compound	symmetry	system	theory	step in an electron's potential energy across the fault (going towards the cation face) [eV]
GaSb (gallium antimonide)	F$\bar{4}$3m	intrinsic stacking fault (ISF) on (111), 2% biaxial tensile strain in the plane	PBEsol on r2SCAN geometries	-0.008
GaP (gallium(III) phosphide)	F$\bar{4}$3m	intrinsic stacking fault (ISF) on (111), normal strain of +3% across the plane (positive = tensile), σ$_⊥$ held at the resulting value and its work included	LDA on r2SCAN geometries	-0.013
CdTe (cadmium telluride)	F$\bar{4}$3m	three-layer (111) twin lamella, both boundaries taken together	PBEsol on r2SCAN geometries	0.010
InAs (indium(III) arsenide)	F$\bar{4}$3m	(111) CTB, rotation twin, 2% biaxial tensile strain in the plane	PBEsol on r2SCAN geometries	0.020
AlSb (aluminum antimonide)	F$\bar{4}$3m	three-layer (111) twin lamella, both boundaries taken together	PBEsol on r2SCAN geometries	0.008
BN (boron nitride)	F$\bar{4}$3m	(111) CTB, rotational twin, 3% compressive strain normal to the plane, including the work against the corresponding constant stress	HSE06 on r2SCAN geometries	0.044
ZnSe (zinc(II) selenide)	F$\bar{4}$3m	intrinsic stacking fault (ISF) on (111), 3% compressive strain normal to the plane, including the work done against the constant normal stress	PBEsol on r2SCAN geometries	0.013
AlN	P63mc	I1 stacking fault on (0001), under 3% compressive strain along the plane's normal, counting the work against that constant stress	LDA on r2SCAN geometries	-0.396